Computed values

compound  space group  method  result
SrMgAuSiGe  C222_1  PET-OMat-S (machine-learned potential)  shear modulus (VRH average) 39.31 GPa; E_VRH 97.59 GPa; frequency of the highest optical mode at Γ in the computed cell 333.1 cm^-1; energy relative to the composition-weighted average of SrMgAuSi2 and SrMgAuGe2 in their I-4m2 forms -1.339 meV atom⁻¹; isotropic Poisson ratio (VRH) 0.241; longitudinal sound speed in the polycrystalline material 4.268 km/s
Zr3Nb2MoN6  P3m1  MACE-MPA-0 (machine-learned potential)  shear modulus (VRH average) 118.4 GPa; E_VRH 310.1 GPa; C11 469.2 GPa; C12 155.7 GPa; C13 183.1 GPa; C33 458.5 GPa